HZO (Pc), defect pair of a lanthanum dopant on a zirconium site and an yttrium dopant on a hafnium site, polar orthorhombic phase, alternating Hf/Zr (001) layers, charge state 0 / r²SCAN (remark: such values missed their lab check, which had only other elements) / ΔE_B(Zr 3d) w.r.t. perfect bulk (initial-state approx., 1 atom, 3.0 Å from defect center) 0.00 eV
baddeleyite (zirconium dioxide), defect pair of a carbon dopant on an oxygen site and a nitrogen dopant on an oxygen site, charge state +3, at the O site coordinated by 3 Zr at 2.05–2.16 Å / r²SCAN (remark: such values missed their lab check, which had only other elements) / ΔE_B(Zr 3d) w.r.t. perfect bulk (initial-state approx., 1 atom, 2.2 Å from defect center) 0.79 eV / ΔE_B(Zr 3d) w.r.t. perfect bulk (initial-state approx., 1 atom, 2.6 Å from defect center) 0.50 eV / ΔE_B(Zr 3d) w.r.t. perfect bulk (initial-state approx., 1 atom, 3.0 Å from defect center) 0.69 eV / ΔE_B(Zr 3d) w.r.t. perfect bulk (initial-state approx., 1 atom, 3.1 Å from defect center) 0.78 eV / ΔE_B(Zr 3d) w.r.t. perfect bulk (initial-state approx., 1 atom, 3.5 Å from defect center) 0.68 eV